Computed values

1. In12Ga11Si2P23 (Pm): r²SCAN ρ 4.40 g/cm³, signed distance to the hull of all other phases (positive above) 56 meV/atom, atomization energy per atom 3.44 eV per atom
2. BeAl2GeN4 (I-4): r²SCAN ρ 4.03 g/cm³, signed distance to the hull of all other phases (positive above) 32 meV/atom, atomization energy per atom 5.41 eV per atom